Calculated properties

crystal  symmetry  case  functional  remark  result
Hf2AsTe2  C2/m  -  BEEF-vdW  -  N(E) within ~0.4 eV of E_F 0.328 states/eV per atom
K3Lu3SeS5  P31m  -  CAM-B3LYP  -  K_0 46 GPa
Cd2ZnSe2Te  Imm2  -  PBEsol  -  V/N 28.0 A^3/atom
tetragonal CuRh₃  No. 123  -  PBEsol  doubtful  average electron speed at the Fermi level 3.873 10⁵ m/s
tetragonal CuRbCs₄O₂Te  No. 123  under +3.38% shear between [110] and [001]  HISS  -  calculated direct band gap 2.474 eV; strain-induced change in total energy 0.732 meV per atom; tangential stress 0.191 GPa
trigonal Ca₂SrBaO₂Te₂  No. 156  +2.4% equibiaxial strain in (0001)  r2SCAN  -  strain-induced change in total energy 5.445 meV per atom; mean in-plane stress σ_∥ (positive = tensile) 1.181 GPa
gamma'-MoC  No. 194  -  PBEsol+DMFT  -  highest long-lived on-site d-electron moment in the paramagnetic (PM) phase 0.099 Bohr magnetons; instantaneous d-shell moment (maximum over sites) 1.731 Bohr magnetons; ratio of the quasiparticle effective mass to the band mass 1.107
rhombohedral SnPb₂Br₆  No. 166  2 GPa  RS-DDH  -  calculated energy gap 3.12 eV